Computed values

* methyl-terminated amorphous SiO$_2$ with residual OH (2.8 Si-CH$_3$ and 1.4 OH per nm²), a model of SiOCH, benzaldehyde adsorbed, cell footprint 1.45 nm²: r2SCAN+rVV10 (remark: not checked against measurements; a lower, reacted state exists; one patch of a glass that a learned potential made; the slab may have a lower form) adsorption energy for molecular (undissociated) adsorption, negative if favourable -0.85 eV
* amorphous Al$_2$O$_3$ with 7.2 OH/nm², RuO4 adsorbed, cell footprint 1.11 nm²: optB88-vdW//r2SCAN+rVV10 (remark: not checked against measurements; includes a surface proton's move; one patch of a glass that a learned potential made; the slab has a lower form) adsorption energy for molecular (undissociated) adsorption, negative if favourable -0.88 eV